Simulation summary

With PBEsol, we obtain for Cd2SSe (Cm) (Cm order with 56% unlike pairs) an E_rel (reference: Cm ordering, 44% unlike pairs) of -1.837 meV/atom.

With AM05, we obtain for GaAlP2 (Cm) (Cm order with 50% unlike pairs) (remark: doubtful: it includes the strain energy of another functional's geometry) an E_rel (reference: Cm ordering, 44% unlike pairs) of 0.348 meV/atom.